DFT results

According to r²SCAN, cubic HfVRhAl (space group F-43m, cubic) has an energy above the convex hull of 0.0 meV/atom, a cohesion energy of 5.77 eV atom⁻¹, a volumetric mass density of 9.43 g/cm^3 and a DFT+SOC formation energy of -0.753 eV atom⁻¹.
According to r2SCAN shifted to the HSE06 gap, monoclinic LaAu<sub>2</sub>O<sub>4</sub> (space group C2/c, monoclinic) has a refractive index (589 nm, nearly ⊥ bc plane) of 2.16, a refractive index at 4° from [001] at a wavelength of 589 nm of 2.75 and a refractive index n<sub>b</sub> at 589 nm of 2.93.
According to r²SCAN, Cs2NpB2O7 (space group C2/c) has an effective electron mass in the b direction of 6.2 mₑ and an effective mass of electrons in the [101] direction of 24 mₑ.
According to HSE, Nd3NS3 (space group Pnma) (remark: 4f levels left out) has a computed smallest direct gap of 2.02 eV.